Simulation summary

Calculations on post-spinel NaRu<sub>2</sub>O<sub>4</sub> with r²SCAN yield a cell volume per atom of 10.6 Å³ per atom. Calculations on the W<sub>3</sub>Ge<sub>4</sub>(1 1 4) surface (I4/mmm, no. 139) with r²SCAN yield an electron work function of 4.91 eV. With Boltzmann equation in r2SCAN+U, we obtain for FeZrSbO6 (P312) a coherence fraction κ<sub>C</sub>/κ<sub>L</sub> at 300 K (r2SCAN+U, BTE) of 2.30 % and an average frequency-normalised phonon broadening at 300 K from r2SCAN+U Boltzmann transport calculations of 1.34 %. Calculations on Al<sub>2</sub>V<sub>4</sub>O<sub>9</sub> (P-3c1, no. 165) with HSE06, on the structure from r2SCAN yield an optical dielectric constant ε<sub>∞</sub> calculated with HSE06 of 5.04. With HSE06, on the structure from r2SCAN+U, of the electrons alone, at long wavelengths, we obtain for Co<sub>2</sub>FeO<sub>4</sub> (Imma, no. 74) a double refraction of 0.069 and an index of refraction (n) of 2.339. With r2SCAN+DMFT at 600 K with J = 0.55 eV and a fixed double counting, we obtain for Mn<sub>3</sub>SnH (Pm-3m, no. 221) (j: 0.55, double counting: fixed, bands: r2scan, kelvin: 600) a relative change in ρ at one-tenth of the assumed scattering rate of 2 %, a DMFT power factor in the paramagnetic state at 600 K of 0.0 μW/(cm K²) and an electronic thermal conductivity κ<sub>e</sub> in the paramagnetic state at 600 K from DMFT of 7.27 W m⁻¹ K⁻¹. With HSE, we obtain for BaSr<sub>2</sub>Sn<sub>3</sub>O<sub>9</sub> (C2, no. 5) a calculated band-gap energy of 3.28 eV. With r2SCANh, we obtain for Sr<sub>3</sub>Ga<sub>2</sub>O<sub>6</sub> (R-3, no. 148) an ε<sub>∞</sub> of 3.09, a lowest zone-center optical phonon frequency of -87 cm-1 and a highest optical phonon frequency for q → 0 including the nonanalytic term of 830 cm-1.